crystal	case	method	remark	result
amorphous In-Zn oxide (In:Zn = 1:2)	Zn atom (neighbours O at 1.94, 1.99 and 2.01 Å; H at 1.68 Å; nearest metal Zn at 2.94 Å; 1.68 Å from the defect) at an O vacancy holding two H (charge +2; as one H on metal and a hydroxyl; the missing O was bonded to 2 In and 2 Zn; nearest metals Zn at 1.9 Å, In at 2.4 Å, Zn at 2.7 Å, In at 2.7 Å and Zn at 3.1 Å)	LAK on r2SCAN geometries	such values missed their lab check; a learned potential made the glass	⁶⁷Zn quadrupolar coupling constant C_Q -15.7 MHz; electric-field-gradient (EFG) asymmetry η 0.69
gallium zinc oxide (amorphous, 1 Ga per 5 Zn)	Zn atom (bonded to 4 O at 1.98 to 2.08 Å), quenched sample no. 6, free of defects	HSE06 on r2SCAN geometries	such values missed their lab check; a learned potential made the glass	⁶⁷Zn quadrupolar coupling constant C_Q -14.3 MHz